DFT results

Crystal; Symmetry; System; Method; Remark; Result
SrGa2O4; P21/c; (001) surface, ending in 3 O over O, from the bulk band edges; r2SCAN; -; ionization potential 6.73 eV
β-Mn-type Mo3Co2N; -; dilute solid solution of silicon; r2SCAN; it replaces Co; "dissolution energy at saturation 0.32 eV; volume difference relative to the pure host -0.6 Å³ per solute atom"
cubic Y2O3; -; O-site C; DD-RSH-CAM; further charges may be stable; "(4+/2+) charge transition level above the VBM 3.70 eV; (4+/2+) charge transition level below the CBM 3.35 eV; (2+/0) charge transition level above the VBM 4.17 eV; (2+/0) charge transition level below the CBM 2.89 eV; (0/−) charge transition level above the VBM 4.63 eV; (0/−) charge transition level below the CBM 2.43 eV"
monoclinic strontium nickel scandium oxide Sr3NiScO6(010) surface; C2/c; 2 Sr termination above 2 O, from the bulk band edges; r2SCAN+U; -; ionization potential 3.02 eV
monoclinic Na2Mn(NH2)4(10-1) surface; P21/c; H termination above H (out of NaNH), NH2 (out of NaN3H3), H, NaN2H (out of NaN3H3), NaN (out of NaNH) and Mn, from the bulk band edges; r2SCAN; -; E_vac − E_CBM 1.82 eV
tetragonal MgGeP2; I-42d; Ge-site Sb, optimal growth conditions for forming the defect; r2SCAN with HSE06 band edges; -; formation energy for EF in the middle of the band gap 1.12 eV
pseudocubic Si3P4(100) surface; P-43m; half a plane of Si termination above 2 P; r2SCAN; -; surface energy 0.77 J m-2
rhombohedral rubidium terbium sulfide RbTbS2(10-14) surface; R-3m; S termination above RbTb, from the bulk band edges; HSE06; 4f levels left out; ionization potential 5.22 eV
orthorhombic barium antimonide Ba3Sb4(101) surface; Fdd2; Sb termination above Sb and 2 Ba; r2SCAN+rVV10; -; work function Φ 3.56 eV
orthorhombic Cu2MnGeS4(110) surface; Pmn21; MnS termination above CuS; r2SCAN; -; directionally averaged tensile surface stress -0.4 N/m
tetragonal Cd2GeSiP4(001) surface; I-4; half a plane of CdGe termination above 2 P; r2SCAN; -; "mean surface energy γ 1.01 J m-2; depth of empty surface states below the conduction band minimum 0.93 eV; tensile surface stress averaged over both faces and all in-plane directions 0.7 N/m"
monoclinic barium palladium selenide BaPd2Se4(010) surface; P21/m; half a plane of PdSe2 termination above BaPdSe2, from the bulk band edges; r2SCAN+rVV10; -; E_vac − E_CBM 4.75 eV
orthorhombic CsTaB2O6; Pmn21; Ta-site Ti; HSE06; further charges may be stable; "(+/0) charge transition level above the VBM 1.30 eV; (+/0) charge transition level below the CBM 3.63 eV; (0/−) charge transition level above the VBM 1.36 eV; (0/−) charge transition level below the CBM 3.57 eV; (−/2−) charge transition level above the VBM 4.88 eV; (−/2−) charge transition level below the CBM 0.05 eV"
monoclinic HfO2; P21/c; defect pair of O-site S and Hf-site Y; r2SCAN; a level of S_O–Y_Hf may be missing; "binding energy of the complex (> 0 is attractive) for (S_{O}-Y_{Hf}) (q = +3) formed from S_{O} (q = +4) + Y_{Hf} (q = -1) 1.18 eV; binding energy of the complex (> 0 is attractive) for (S_{O}-Y_{Hf}) (q = +1) formed from S_{O} (q = +2) + Y_{Hf} (q = -1) 0.70 eV; binding energy of the complex (> 0 is attractive) for (S_{O}-Y_{Hf}) (q = -1) formed from S_{O} (q = 0) + Y_{Hf} (q = -1) 0.22 eV"
triclinic YPSe3S(011) surface; P-1; Se termination above S, from the bulk band edges; r2SCAN+rVV10; -; E_vac − E_CBM 4.45 eV
CrTaSe4; P2/m; -; r2SCAN+rVV10; -; electronic density of states N(EF) with SO coupling 0.14 per eV per atom